transfer of CO from Rh(acac)(CO)* to the surface, forming Rh(acac)* and CO*, on Rh(100), acac: acetylacetonate by harmonic transition-state theory on RPBE//rev-vdW-DF2 → log10 of the forward rate constant in s⁻¹ (200 °C) 7.8, log10 of the forward rate constant in s⁻¹ (300 °C) 8.7, log10 of the forward rate constant in s⁻¹ (400 °C) 9.4, log10 of the backward rate constant in s⁻¹ (300 °C, per site at unit coverages) 9.8